formula & space group & system & functional & remark & E$_{vac}$ − E$_{F}$ [eV] & expt. \\
\hline
intermetallic MgLiSn(110) surface & No. 216 & film 4.5 angstroms in thickness & PBEsol & - & 3.42 & - \\
NbTe4W & - & 2D form & LDA & - & 5.19 & - \\
Co & Fm-3m & (001) surface, 5.2 Å film & vdW-DF-cx & - & 4.56 & Co (fcc, Fm-3m): work function = 5 eV \\
Janus PtSSe & P3m1 & sheet, 5 layers & MS2 & doubtful & 5.79 & - \\